First-principles data

| compound | space group | functional | ΔH_mix relative to LuVO₄ (I41/a) and ScVO₄ (I41/a) [meV/atom] |
|---|---|---|---|
| LuScV₂O₈ | I4̄ | WC | 5.486 |